Simulation summary

Task: estimate the r²SCAN+rVV10 with HSE06 band edges result for a Bi-site vacancy in BiSbTe$_{3}$ (P2/m, monoclinic) (in the growth that favours it most) (remark: further charges may be stable).
Answer: formation energy with Fermi level in mid gap 0.29 eV

Task: estimate the r²SCAN+rVV10 with HSE06 band edges result for vanadium on the Hf site in Hf$_{2}$TiS$_{6}$ (C2/m, monoclinic) (in the growth that favours it most).
Answer: formation energy with Fermi level in mid gap 0.57 eV